We ran DFT-r2SCAN on wurtzite Al<sub>0.67</sub>Sc<sub>0.33</sub>N co-doped with Mg (4.17% of cation sites) and Ti (4.17% of cation sites) (stress-free, one quasi-random Al28Sc16Ti2Mg2N48 cell, single domain) (remark: not checked against measurements) and found that its C<sub>11</sub> is 299 GPa, its C<sub>12</sub> is 146 GPa, its C<sub>13</sub> is 131 GPa, its C<sub>33</sub> is 193 GPa and its C<sub>44</sub> is 100 GPa.
We ran DFT (LDA) on polar orthorhombic (Pca21) HfO2 with Ca on 3.12% of the cation sites and Nb on 6.25% of the cation sites (stress-free, one quasi-random Hf29Nb2CaO64 cell, single domain, axis 1 the long one and 3 along the polarization as counted from fluorite) (remark: not checked against measurements) and found that its C<sub>11</sub> is 417 GPa, its C<sub>22</sub> is 407 GPa, its C<sub>33</sub> is 390 GPa, its C<sub>23</sub> is 137 GPa, its C<sub>13</sub> is 132 GPa and its C<sub>12</sub> is 168 GPa.
When polar orthorhombic (Pca21) Hf0.5Zr0.5O2 with Mg on 9.38% of the cation sites and compensating vacancies on 4.69% of the O sites (stress-free, one quasi-random Zr15Hf14Mg3O61 cell, single domain, axis 1 the long one and 3 along the polarization as counted from fluorite) is calculated with DFT-HSE06 (remark: not checked against measurements), the C<sub>11</sub> is 306 GPa, the C<sub>22</sub> is 376 GPa, the C<sub>33</sub> is 375 GPa, the C<sub>23</sub> is 119 GPa, the C<sub>13</sub> is 91 GPa and the C<sub>12</sub> is 121 GPa.
We ran r2SCAN+rVV10 on Pca2₁ Hf<sub>0.5</sub>Zr<sub>0.5</sub>O<sub>2</sub> with Mg on 3.12% and W on 3.12% of the cation sites (stress-free, one quasi-random Hf15Zr15MgWO64 cell, single domain, axis 1 the long one and 3 along the polarization as counted from fluorite) (remark: not checked against measurements) and found that its C<sub>11</sub> is 362 GPa, its C<sub>22</sub> is 390 GPa, its C<sub>33</sub> is 380 GPa, its C<sub>23</sub> is 125 GPa, its C<sub>13</sub> is 103 GPa and its C<sub>12</sub> is 139 GPa.
We ran DFT-PBEsol on the polar Pca2₁ phase of ZrO<sub>2</sub> with 6.25 cat.% Al and compensating vacancies on 1.56% of O sites ((111) film at +1% biaxial strain, one quasi-random Zr30Al2O63 cell, single domain, axis 1 the long one and 3 along the polarization as counted from fluorite) (remark: not checked against measurements) and found that its C<sub>11</sub> is 284 GPa, its C<sub>22</sub> is 352 GPa, its C<sub>33</sub> is 368 GPa, its C<sub>23</sub> is 123 GPa, its C<sub>13</sub> is 89 GPa and its C<sub>12</sub> is 109 GPa.
We ran r2SCAN+rVV10 on wurtzite AlN alloyed with B at 16.7% of the cation sites ((0001) film at 0% biaxial strain, one quasi-random Al40B8N48 cell, single domain) (remark: not checked against measurements) and found that its C<sub>11</sub> is 438 GPa, its C<sub>12</sub> is 148 GPa, its C<sub>13</sub> is 120 GPa, its C<sub>33</sub> is 404 GPa and its C<sub>44</sub> is 133 GPa.
When polar orthorhombic (Pca21) HfO2 with uncompensated vacancies on 3.12% of the O sites ((001) film at 0% biaxial strain, Hf32O62 cell, single domain, axis 1 the long one and 3 along the polarization as counted from fluorite) is calculated with DFT (LDA) (remark: not checked against measurements), the C<sub>11</sub> is 421 GPa, the C<sub>22</sub> is 400 GPa, the C<sub>33</sub> is 365 GPa, the C<sub>23</sub> is 132 GPa, the C<sub>13</sub> is 131 GPa and the C<sub>12</sub> is 170 GPa.
We ran r2SCAN+rVV10 on wurtzite AlN co-doped with Ca (8.33% of cation sites) and Si (8.33% of cation sites) ((0001) film at +3% biaxial strain, one quasi-random Al40Ca4Si4N48 cell, single domain) (remark: not checked against measurements) and found that its C<sub>11</sub> is 306 GPa, its C<sub>12</sub> is 97 GPa, its C<sub>13</sub> is 107 GPa, its C<sub>33</sub> is 261 GPa and its C<sub>44</sub> is 116 GPa.
When the polar Pca2₁ phase of HfO<sub>2</sub> with 3.12 cat.% Sr and compensating vacancies on 1.56% of O sites ((001) film at +2% biaxial strain, one quasi-random Hf31SrO63 cell, single domain, axis 1 the long one and 3 along the polarization as counted from fluorite) is calculated with DFT (LDA) (remark: not checked against measurements), the C<sub>11</sub> is 315 GPa, the C<sub>22</sub> is 370 GPa, the C<sub>33</sub> is 349 GPa, the C<sub>23</sub> is 113 GPa, the C<sub>13</sub> is 97 GPa and the C<sub>12</sub> is 105 GPa.
We ran DFT (LDA) on wurtzite Al<sub>0.67</sub>Sc<sub>0.33</sub>N alloyed with B at 8.33% of the cation sites ((0001) film at +3% biaxial strain, one quasi-random Al28Sc16B4N48 cell, single domain) (remark: not checked against measurements) and found that its C<sub>11</sub> is 282 GPa, its C<sub>12</sub> is 144 GPa, its C<sub>13</sub> is 136 GPa, its C<sub>33</sub> is 117 GPa and its C<sub>44</sub> is 122 GPa.
When wurtzite AlN co-doped with Ca (8.33% of cation sites) and Zr (8.33% of cation sites) ((0001) film at 0% biaxial strain, one quasi-random Al40Ca4Zr4N48 cell, single domain) is calculated with DFT-PBEsol (remark: not checked against measurements), the C<sub>11</sub> is 307 GPa, the C<sub>12</sub> is 135 GPa, the C<sub>13</sub> is 116 GPa, the C<sub>33</sub> is 263 GPa and the C<sub>44</sub> is 91 GPa.
We ran DFT-HSE06 on wurtzite AlN with a Sc cation site fraction of 25% and every dopant column along c fully occupied (stress-free, Al36Sc12N48 cell, single domain) and found that its C<sub>11</sub> is 333 GPa, its C<sub>12</sub> is 151 GPa, its C<sub>13</sub> is 127 GPa, its C<sub>33</sub> is 258 GPa and its C<sub>44</sub> is 109 GPa.
When wurtzite AlN alloyed with Sc at 33.3% of the cation sites ((0001) film at -2% biaxial strain, one quasi-random Al32Sc16N48 cell, single domain) is calculated with DFT (LDA) (remark: not checked against measurements), the C<sub>11</sub> is 325 GPa, the C<sub>12</sub> is 169 GPa, the C<sub>13</sub> is 145 GPa, the C<sub>33</sub> is 246 GPa and the C<sub>44</sub> is 85 GPa.
We ran DFT-PBEsol on wurtzite-type GaN with scandium on 25% of the cation sites, segregated to every second (0001) plane (stress-free, Ga36Sc12N48 cell, single domain) (remark: not checked against measurements) and found that its C<sub>11</sub> is 290 GPa, its C<sub>12</sub> is 127 GPa, its C<sub>13</sub> is 111 GPa, its C<sub>33</sub> is 277 GPa and its C<sub>44</sub> is 68 GPa.
When polar orthorhombic (Pca21) Hf0.5Zr0.5O2 with Al on 6.25% of the cation sites and compensating vacancies on 1.56% of the O sites ((111) film at +1% biaxial strain, one quasi-random Hf15Zr15Al2O63 cell, single domain, axis 1 the long one and 3 along the polarization as counted from fluorite) is calculated with DFT-r2SCAN (remark: not checked against measurements), the C<sub>11</sub> is 263 GPa, the C<sub>22</sub> is 368 GPa, the C<sub>33</sub> is 385 GPa, the C<sub>23</sub> is 124 GPa, the C<sub>13</sub> is 75 GPa and the C<sub>12</sub> is 96 GPa.
We ran r2SCAN+rVV10 on Pca2₁ HfO<sub>2</sub> with La on 6.25% and Ta on 6.25% of the cation sites ((001) film at 0% biaxial strain, one quasi-random Hf28La2Ta2O64 cell, single domain, axis 1 the long one and 3 along the polarization as counted from fluorite) (remark: not checked against measurements) and found that its C<sub>11</sub> is 372 GPa, its C<sub>22</sub> is 401 GPa, its C<sub>33</sub> is 382 GPa, its C<sub>23</sub> is 136 GPa, its C<sub>13</sub> is 113 GPa and its C<sub>12</sub> is 149 GPa.
When wurtzite AlN with Mg on 8.33% of the cation sites and Hf on 8.33% of the cation sites ((0001) film at +1% biaxial strain, one quasi-random Al40Mg4Hf4N48 cell, single domain) is calculated with DFT-r2SCAN (remark: not checked against measurements), the C<sub>11</sub> is 341 GPa, the C<sub>12</sub> is 127 GPa, the C<sub>13</sub> is 113 GPa, the C<sub>33</sub> is 277 GPa and the C<sub>44</sub> is 115 GPa.
When wurtzite-type GaN with scandium on 33.3% of the cation sites, segregated to every second (0001) plane (stress-free, Ga32Sc16N48 cell, single domain) is calculated with r2SCAN+rVV10 (remark: not checked against measurements), the C<sub>11</sub> is 289 GPa, the C<sub>12</sub> is 131 GPa, the C<sub>13</sub> is 121 GPa, the C<sub>33</sub> is 261 GPa and the C<sub>44</sub> is 67 GPa.
When wurtzite Ga0.75Sc0.25N with La on 4.17% of the cation sites (stress-free, one quasi-random Ga34Sc12La2N48 cell, single domain) is calculated with DFT (LDA) (remark: not checked against measurements), the C<sub>11</sub> is 279 GPa, the C<sub>12</sub> is 144 GPa, the C<sub>13</sub> is 122 GPa, the C<sub>33</sub> is 247 GPa and the C<sub>44</sub> is 71 GPa.
We ran r2SCAN+rVV10 on wurtzite ZnO alloyed with Cd at 25% of the cation sites (stress-free, one quasi-random Zn36Cd12O48 cell, single domain) (remark: not checked against measurements) and found that its C<sub>11</sub> is 187 GPa, its C<sub>12</sub> is 126 GPa, its C<sub>13</sub> is 113 GPa, its C<sub>33</sub> is 184 GPa and its C<sub>44</sub> is 30 GPa.
When polar orthorhombic (Pca21) Hf0.5Zr0.5O2 with La on 6.25% of the cation sites, Ge on 3.12% of the cation sites and compensating vacancies on 1.56% of the O sites (stress-free, one quasi-random Zr15Hf14La2GeO63 cell, single domain, axis 1 the long one and 3 along the polarization as counted from fluorite) is calculated with DFT-PBEsol (remark: not checked against measurements), the C<sub>11</sub> is 317 GPa, the C<sub>22</sub> is 356 GPa, the C<sub>33</sub> is 356 GPa, the C<sub>23</sub> is 127 GPa, the C<sub>13</sub> is 113 GPa and the C<sub>12</sub> is 132 GPa.
When polar orthorhombic (Pca21) Hf0.5Zr0.5O2 with Ge on 6.25% of the cation sites ((001) film at -1% biaxial strain, one quasi-random Hf15Zr15Ge2O64 cell, single domain, axis 1 the long one and 3 along the polarization as counted from fluorite) is calculated with DFT-PBEsol (remark: not checked against measurements), the C<sub>11</sub> is 361 GPa, the C<sub>22</sub> is 382 GPa, the C<sub>33</sub> is 391 GPa, the C<sub>23</sub> is 138 GPa, the C<sub>13</sub> is 112 GPa and the C<sub>12</sub> is 151 GPa.
When polar orthorhombic (Pca21) Hf0.5Zr0.5O2 with Ca on 6.25% of the cation sites and compensating vacancies on 3.12% of the O sites ((111) film at 0% biaxial strain, one quasi-random Hf15Zr15Ca2O62 cell, single domain, axis 1 the long one and 3 along the polarization as counted from fluorite) is calculated with DFT-r2SCAN (remark: not checked against measurements), the C<sub>11</sub> is 342 GPa, the C<sub>22</sub> is 371 GPa, the C<sub>33</sub> is 378 GPa, the C<sub>23</sub> is 126 GPa, the C<sub>13</sub> is 110 GPa and the C<sub>12</sub> is 137 GPa.
When wurtzite AlN co-doped with Zn (16.7% of cation sites) and Ti (16.7% of cation sites) ((0001) film at -2% biaxial strain, one quasi-random Al32Zn8Ti8N48 cell, single domain) is calculated with r2SCAN+rVV10 (remark: not checked against measurements), the C<sub>11</sub> is 367 GPa, the C<sub>12</sub> is 166 GPa, the C<sub>13</sub> is 128 GPa, the C<sub>33</sub> is 354 GPa and the C<sub>44</sub> is 88 GPa.
We ran r2SCAN+rVV10 on wurtzite AlN co-doped with Mg (8.33% of cation sites) and Ti (8.33% of cation sites) ((0001) film at +3% biaxial strain, one quasi-random Al40Mg4Ti4N48 cell, single domain) (remark: not checked against measurements) and found that its C<sub>11</sub> is 322 GPa, its C<sub>12</sub> is 107 GPa, its C<sub>13</sub> is 114 GPa, its C<sub>33</sub> is 218 GPa and its C<sub>44</sub> is 125 GPa.
We ran DFT-HSE06 on polar orthorhombic (Pca21) ZrO<sub>2</sub> with N on 3.12% of the anion sites and compensating vacancies on 1.56% of the O sites (stress-free, Zr32O61N2 cell, single domain, axis 1 the long one and 3 along the polarization as counted from fluorite) (remark: not checked against measurements) and found that its C<sub>11</sub> is 358 GPa, its C<sub>22</sub> is 400 GPa, its C<sub>33</sub> is 405 GPa, its C<sub>23</sub> is 134 GPa, its C<sub>13</sub> is 106 GPa and its C<sub>12</sub> is 139 GPa.
When wurtzite AlN co-doped with Zn (8.33% of cation sites) and Zr (8.33% of cation sites) ((0001) film at +1% biaxial strain, one quasi-random Al40Zn4Zr4N48 cell, single domain) is calculated with DFT-PBEsol (remark: not checked against measurements), the C<sub>11</sub> is 322 GPa, the C<sub>12</sub> is 128 GPa, the C<sub>13</sub> is 113 GPa, the C<sub>33</sub> is 270 GPa and the C<sub>44</sub> is 100 GPa.
We ran DFT (LDA) on wurtzite AlN alloyed with Y at 41.7% of the cation sites (stress-free, one quasi-random Al28Y20N48 cell, single domain) (remark: not checked against measurements) and found that its C<sub>11</sub> is 232 GPa, its C<sub>12</sub> is 131 GPa, its C<sub>13</sub> is 127 GPa, its C<sub>33</sub> is 187 GPa and its C<sub>44</sub> is 70 GPa.
When wurtzite GaN co-doped with Mg (8.33% of cation sites) and Ti (8.33% of cation sites) ((0001) film at -2% biaxial strain, one quasi-random Ga40Mg4Ti4N48 cell, single domain) is calculated with r2SCAN+rVV10 (remark: not checked against measurements), the C<sub>11</sub> is 361 GPa, the C<sub>12</sub> is 163 GPa, the C<sub>13</sub> is 114 GPa, the C<sub>33</sub> is 386 GPa and the C<sub>44</sub> is 82 GPa.
When wurtzite AlN with Hf on 18.8% of the cation sites and compensating vacancies on 6.25% of the cation sites (stress-free, one quasi-random Al36Hf9N48 cell, single domain) is calculated with r2SCAN+rVV10 (remark: not checked against measurements), the C<sub>11</sub> is 311 GPa, the C<sub>12</sub> is 133 GPa, the C<sub>13</sub> is 111 GPa, the C<sub>33</sub> is 230 GPa and the C<sub>44</sub> is 95 GPa.
We ran DFT-r2SCAN on wurtzite AlN with Mg on 16.7% of the cation sites and Si on 16.7% of the cation sites (stress-free, one quasi-random Al32Mg8Si8N48 cell, single domain) (remark: not checked against measurements) and found that its C<sub>11</sub> is 373 GPa, its C<sub>12</sub> is 130 GPa, its C<sub>13</sub> is 103 GPa, its C<sub>33</sub> is 347 GPa and its C<sub>44</sub> is 114 GPa.
When polar orthorhombic HfO<sub>2</sub> with Ce substituting for 12.5% of the cations ((001) film at +2% biaxial strain, one quasi-random Hf28Ce4O64 cell, single domain, axis 1 the long one and 3 along the polarization as counted from fluorite) is calculated with DFT (LDA) (remark: not checked against measurements), the C<sub>11</sub> is 306 GPa, the C<sub>22</sub> is 376 GPa, the C<sub>33</sub> is 348 GPa, the C<sub>23</sub> is 126 GPa, the C<sub>13</sub> is 103 GPa and the C<sub>12</sub> is 111 GPa.